| crystal | symmetry | theory | net magnetic moment [μB/atom] |
|---|---|---|---|
| TlBaLaCuO5 | P21 | r²SCAN | 0.00 |